DFT results

orthorhombic Al3PS3 in Pmn2_1 | r²SCAN+rVV10 | density: 2.31 g/cm³ | energy above competing phases: 26 meV/atom | cohesive energy: 4.51 eV/atom